DFT results

r2SCAN meta-GGA predicts that intermetallic Sr2Pd3Ga (space group P63/mmc) has an unscreened Drude plasma energy of 3.97 eV, a smallest eigenvalue of the unscreened plasma frequency tensor of 3.39 eV, a lowest plasmon energy ħω_pl of 8.70 eV, a −ε′/ε″ (633 nm) of 0.31, a fraction of incident sunlight absorbed by an opaque specimen of 41 % and a visible transmittance T_vis at a film thickness of 10 nm of 35 %.

r2SCAN meta-GGA gives CrFeB (space group Ima2) an unscreened Drude plasma energy of 2.22 eV, a smallest eigenvalue of the unscreened plasma frequency tensor of 1.92 eV, a lowest plasmon energy ħω_pl of 23.11 eV, a fraction of incident sunlight absorbed by an opaque specimen of 41 %, a visible transmittance T_vis at a film thickness of 10 nm of 17 % and a spectral width of the indefinite-permittivity range of 0.00 eV.

r2SCAN meta-GGA predicts that intermetallic ScPdAl (space group P-62m) has an unscreened Drude plasma energy of 3.93 eV, a smallest eigenvalue of the unscreened plasma frequency tensor of 3.19 eV, a lowest plasmon energy ħω_pl of 12.28 eV, a −ε′/ε″ (633 nm) of 0.07, a fraction of incident sunlight absorbed by an opaque specimen of 41 % and a visible transmittance T_vis at a film thickness of 10 nm of 24 %.

r2SCAN meta-GGA gives intermetallic La2NiGa3 (space group Fmmm) an unscreened Drude plasma energy of 2.98 eV, a smallest eigenvalue of the unscreened plasma frequency tensor of 2.61 eV, a lowest plasmon energy ħω_pl of 12.81 eV, a fraction of incident sunlight absorbed by an opaque specimen of 44 %, a visible transmittance T_vis at a film thickness of 10 nm of 34 % and a spectral width of the indefinite-permittivity range of 0.00 eV.

r2SCAN meta-GGA predicts that LaIr2SnGe (lanthanum iridium tin germanide) (space group P4/nmm) has an unscreened Drude plasma energy of 3.54 eV, a smallest eigenvalue of the unscreened plasma frequency tensor of 2.04 eV, a lowest plasmon energy ħω_pl of 15.77 eV, a −ε′/ε″ (633 nm) of 0.04, a fraction of incident sunlight absorbed by an opaque specimen of 46 % and a visible transmittance T_vis at a film thickness of 10 nm of 32 %.

r2SCAN meta-GGA predicts that intermetallic Hf5NbRu4 (space group P4/mmm) has an unscreened Drude plasma energy of 4.14 eV, a smallest eigenvalue of the unscreened plasma frequency tensor of 3.04 eV, a lowest plasmon energy ħω_pl of 13.35 eV, a fraction of incident sunlight absorbed by an opaque specimen of 44 %, a visible transmittance T_vis at a film thickness of 10 nm of 22 % and a spectral width of the indefinite-permittivity range of 0.00 eV.

r2SCAN meta-GGA gives intermetallic BaMg6Al2 (space group P4/mmm) an unscreened Drude plasma energy of 4.90 eV, a smallest eigenvalue of the unscreened plasma frequency tensor of 4.76 eV, a lowest plasmon energy ħω_pl of 10.84 eV, a −ε′/ε″ (633 nm) of 0.77, a fraction of incident sunlight absorbed by an opaque specimen of 29 % and a visible transmittance T_vis at a film thickness of 10 nm of 20 %.

r2SCAN meta-GGA predicts that W2Rh3Ir3 (space group P-6m2) has an unscreened Drude plasma energy of 4.41 eV, a smallest eigenvalue of the unscreened plasma frequency tensor of 4.20 eV, a fraction of incident sunlight absorbed by an opaque specimen of 38 %, a visible transmittance T_vis at a film thickness of 10 nm of 9 %, a spectral width of the indefinite-permittivity range of 0.00 eV and a mean ε2 over 800–2500 nm (interband only, no Drude term) of 39.

r2SCAN meta-GGA predicts that TiVFe2 (space group Fm-3m) has an unscreened Drude plasma energy of 5.45 eV, a lowest plasmon energy ħω_pl of 15.61 eV, a −ε′/ε″ (633 nm) of 0.01, a fraction of incident sunlight absorbed by an opaque specimen of 41 %, a visible transmittance T_vis at a film thickness of 10 nm of 24 % and a mean ε2 over 800–2500 nm (interband only, no Drude term) of 32.

r2SCAN meta-GGA gives BaInSn6 (space group Amm2) an unscreened Drude plasma energy of 4.54 eV, a smallest eigenvalue of the unscreened plasma frequency tensor of 3.85 eV, a lowest plasmon energy ħω_pl of 12.04 eV, a −ε′/ε″ (633 nm) of 0.77, a fraction of incident sunlight absorbed by an opaque specimen of 26 % and a visible transmittance T_vis at a film thickness of 10 nm of 18 %.

r2SCAN meta-GGA predicts that intermetallic Sc4Pd3Ag (space group P4/mmm) has an unscreened Drude plasma energy of 6.03 eV, a lowest plasmon energy ħω_pl of 10.74 eV, a −ε′/ε″ (633 nm) of 0.88, a fraction of incident sunlight absorbed by an opaque specimen of 38 %, a visible transmittance T_vis at a film thickness of 10 nm of 61 % and a spectral width of the indefinite-permittivity range of 0.00 eV.

r2SCAN meta-GGA predicts that TiCoPd2 (space group P4/mmm) has an unscreened Drude plasma energy of 3.22 eV, a smallest eigenvalue of the unscreened plasma frequency tensor of 2.96 eV, a lowest plasmon energy ħω_pl of 10.66 eV, a fraction of incident sunlight absorbed by an opaque specimen of 38 %, a visible transmittance T_vis at a film thickness of 10 nm of 9 % and a spectral width of the indefinite-permittivity range of 0.00 eV.

r2SCAN meta-GGA predicts that Pt4GaSb (platinum gallium antimonide) (space group P4/mmm) has an unscreened Drude plasma energy of 7.01 eV, a smallest eigenvalue of the unscreened plasma frequency tensor of 6.29 eV, a lowest plasmon energy ħω_pl of 17.02 eV, a −ε′/ε″ (633 nm) of 0.33, a fraction of incident sunlight absorbed by an opaque specimen of 34 % and a visible transmittance T_vis at a film thickness of 10 nm of 26 %.

r2SCAN meta-GGA gives MgPd8Sb2 (magnesium palladium antimonide) (space group Immm) an unscreened Drude plasma energy of 4.48 eV, a smallest eigenvalue of the unscreened plasma frequency tensor of 3.96 eV, a −ε′/ε″ (633 nm) of 0.40, a fraction of incident sunlight absorbed by an opaque specimen of 36 %, a visible transmittance T_vis at a film thickness of 10 nm of 26 % and a spectral width of the indefinite-permittivity range of 0.00 eV.

r2SCAN meta-GGA predicts that ScGe (space group Cmcm) has an unscreened Drude plasma energy of 3.46 eV, a smallest eigenvalue of the unscreened plasma frequency tensor of 2.73 eV, a lowest plasmon energy ħω_pl of 15.93 eV, a fraction of incident sunlight absorbed by an opaque specimen of 50 %, a visible transmittance T_vis at a film thickness of 10 nm of 29 % and a spectral width of the indefinite-permittivity range of 0.00 eV.

r2SCAN meta-GGA predicts that ScCuP2 (space group P4/nmm) has an unscreened Drude plasma energy of 5.12 eV, a smallest eigenvalue of the unscreened plasma frequency tensor of 1.55 eV, a lowest plasmon energy ħω_pl of 18.55 eV, a fraction of incident sunlight absorbed by an opaque specimen of 45 %, a visible transmittance T_vis at a film thickness of 10 nm of 29 % and a spectral width of the indefinite-permittivity range of 0.60 eV.

r2SCAN meta-GGA gives Cs3MnH6 (cesium manganese hydride) (space group Fm-3m) an unscreened Drude plasma energy of 1.79 eV, a lowest plasmon energy ħω_pl of 1.20 eV, a width of the transparency window above the plasmon of 2.35 eV, a fraction of incident sunlight absorbed by an opaque specimen of 77 %, a visible transmittance T_vis at a film thickness of 10 nm of 95 % and a mean ε2 over 800–2500 nm (interband only, no Drude term) of 1.6.

r2SCAN meta-GGA gives BaCoAl4Si2 (barium cobalt aluminum silicide) (space group P4/mmm) an unscreened Drude plasma energy of 3.38 eV, a smallest eigenvalue of the unscreened plasma frequency tensor of 3.23 eV, a lowest plasmon energy ħω_pl of 14.16 eV, a fraction of incident sunlight absorbed by an opaque specimen of 46 %, a visible transmittance T_vis at a film thickness of 10 nm of 21 % and a spectral width of the indefinite-permittivity range of 0.00 eV.

r2SCAN meta-GGA gives BaAgAu (space group P-6m2) an unscreened Drude plasma energy of 3.94 eV, a smallest eigenvalue of the unscreened plasma frequency tensor of 3.06 eV, a lowest plasmon energy ħω_pl of 7.32 eV, a −ε′/ε″ (633 nm) of 0.41, a fraction of incident sunlight absorbed by an opaque specimen of 47 % and a visible transmittance T_vis at a film thickness of 10 nm of 36 %.

r2SCAN meta-GGA gives ScRuRh2B (space group P4/mmm) an unscreened Drude plasma energy of 4.15 eV, a smallest eigenvalue of the unscreened plasma frequency tensor of 3.76 eV, a lowest plasmon energy ħω_pl of 13.64 eV, a fraction of incident sunlight absorbed by an opaque specimen of 47 %, a visible transmittance T_vis at a film thickness of 10 nm of 17 % and a spectral width of the indefinite-permittivity range of 0.00 eV.

r2SCAN meta-GGA gives Ba2PdAg3In4 (space group P-4m2) an unscreened Drude plasma energy of 4.50 eV, a smallest eigenvalue of the unscreened plasma frequency tensor of 3.59 eV, a lowest plasmon energy ħω_pl of 9.47 eV, a −ε′/ε″ (633 nm) of 1.0, a fraction of incident sunlight absorbed by an opaque specimen of 32 % and a visible transmittance T_vis at a film thickness of 10 nm of 40 %.

r2SCAN meta-GGA gives intermetallic Y2Ga2Al (space group Immm) an unscreened Drude plasma energy of 4.47 eV, a smallest eigenvalue of the unscreened plasma frequency tensor of 2.83 eV, a lowest plasmon energy ħω_pl of 13.84 eV, a −ε′/ε″ (633 nm) of 0.03, a fraction of incident sunlight absorbed by an opaque specimen of 45 % and a visible transmittance T_vis at a film thickness of 10 nm of 30 %.

r2SCAN meta-GGA gives TiW2Si6 (titanium tungsten silicide) (space group C222) an unscreened Drude plasma energy of 2.51 eV, a smallest eigenvalue of the unscreened plasma frequency tensor of 2.02 eV, a lowest plasmon energy ħω_pl of 21.53 eV, a fraction of incident sunlight absorbed by an opaque specimen of 51 %, a visible transmittance T_vis at a film thickness of 10 nm of 17 % and a spectral width of the indefinite-permittivity range of 0.00 eV.

r2SCAN meta-GGA gives Ni6AsTe2 (space group I4mm) an unscreened Drude plasma energy of 4.02 eV, a smallest eigenvalue of the unscreened plasma frequency tensor of 1.94 eV, a lowest plasmon energy ħω_pl of 18.67 eV, a −ε′/ε″ (633 nm) of 0.30, a fraction of incident sunlight absorbed by an opaque specimen of 41 % and a visible transmittance T_vis at a film thickness of 10 nm of 36 %.

r2SCAN+rVV10 predicts that Y3InTe (yttrium indium telluride) (space group P21/m) has an unscreened Drude plasma energy of 2.15 eV, a smallest eigenvalue of the unscreened plasma frequency tensor of 1.52 eV, a lowest plasmon energy ħω_pl of 13.76 eV, a fraction of incident sunlight absorbed by an opaque specimen of 52 %, a visible transmittance T_vis at a film thickness of 10 nm of 38 % and a spectral width of the indefinite-permittivity range of 0.00 eV.

r2SCAN meta-GGA predicts that Cu3Ag (space group C2/m) has an unscreened Drude plasma energy of 8.91 eV, a smallest eigenvalue of the unscreened plasma frequency tensor of 8.81 eV, a −ε′/ε″ (633 nm) of 1.7, a fraction of incident sunlight absorbed by an opaque specimen of 18 %, a visible transmittance T_vis at a film thickness of 10 nm of 44 % and a spectral width of the indefinite-permittivity range of 0.00 eV.

r2SCAN meta-GGA predicts that Ba4LaBi3O12 (barium lanthanum bismuth oxide) (space group Im-3m) has an unscreened Drude plasma energy of 1.78 eV, a lowest plasmon energy ħω_pl of 1.00 eV, a width of the transparency window above the plasmon of 0.57 eV, a fraction of incident sunlight absorbed by an opaque specimen of 79 %, a visible transmittance T_vis at a film thickness of 10 nm of 75 % and a mean ε2 over 800–2500 nm (interband only, no Drude term) of 1.4.

r2SCAN meta-GGA gives LaGdO2 (lanthanum gadolinium oxide) (space group R-3m) an unscreened Drude plasma energy of 3.41 eV, a lowest plasmon energy ħω_pl of 14.10 eV, a −ε′/ε″ (633 nm) of 1.3, a fraction of incident sunlight absorbed by an opaque specimen of 34 %, a visible transmittance T_vis at a film thickness of 10 nm of 57 % and a mean ε2 over 800–2500 nm (interband only, no Drude term) of 37.

r2SCAN meta-GGA predicts that intermetallic Ga3Bi (space group P63/mmc) has an unscreened Drude plasma energy of 7.39 eV, a smallest eigenvalue of the unscreened plasma frequency tensor of 6.65 eV, a lowest plasmon energy ħω_pl of 13.59 eV, a −ε′/ε″ (633 nm) of 0.91, a fraction of incident sunlight absorbed by an opaque specimen of 18 % and a visible transmittance T_vis at a film thickness of 10 nm of 11 %.

r2SCAN meta-GGA predicts that C15 LaMg2 (space group Fd-3m) has an unscreened Drude plasma energy of 3.41 eV, a lowest plasmon energy ħω_pl of 4.43 eV, a width of the transparency window above the plasmon of 0.00 eV, a −ε′/ε″ (633 nm) of 0.79, a fraction of incident sunlight absorbed by an opaque specimen of 32 % and a visible transmittance T_vis at a film thickness of 10 nm of 31 %.

r2SCAN meta-GGA gives intermetallic Ti8FeRh3 (space group P4/mmm) an unscreened Drude plasma energy of 3.42 eV, a smallest eigenvalue of the unscreened plasma frequency tensor of 1.90 eV, a lowest plasmon energy ħω_pl of 10.08 eV, a fraction of incident sunlight absorbed by an opaque specimen of 40 %, a visible transmittance T_vis at a film thickness of 10 nm of 14 % and a spectral width of the indefinite-permittivity range of 0.00 eV.

r2SCAN+rVV10 predicts that Cs2Pb2PaS6 (space group C2/m) has an unscreened Drude plasma energy of 1.75 eV, a smallest eigenvalue of the unscreened plasma frequency tensor of 0.24 eV, a lowest plasmon energy ħω_pl of 9.03 eV, a fraction of incident sunlight absorbed by an opaque specimen of 79 %, a visible transmittance T_vis at a film thickness of 10 nm of 82 % and a spectral width of the indefinite-permittivity range of 0.49 eV.